Computed values

With GGA-PBE, we obtain for cubic perovskite CaTiO₃ (+2% (001) biaxial strain) an energy relative to the unstrained cell of 10.04 meV/atom and a mean in-plane stress, positive in tension of 6.801 GPa.

Calculations on tiemannite (HgSe) (+1.2% (111) biaxial strain) with r²SCAN yield an energy relative to the unstrained cell of 2.082 meV/atom and a mean in-plane stress, positive in tension of 0.957 GPa.